Calculations on Ba3WN3 (space group P63/m) with r2SCAN+rVV10 yield an interband onset of 0.53 eV, a sunlight absorbed by an opaque piece of 77 %, a daylight through a 10 nm film of 71 %, a width of hyperbolic range of 0.29 eV and a mean interband ε2 from 800 to 2500 nm of 4.2.

Calculations on ScPS (space group Pnma) with DFT (r2SCAN) yield an interband onset of 0.54 eV, a sunlight absorbed by an opaque piece of 60 %, a daylight through a 10 nm film of 34 %, a width of hyperbolic range of 0.00 eV and a mean interband ε2 from 800 to 2500 nm of 4.4.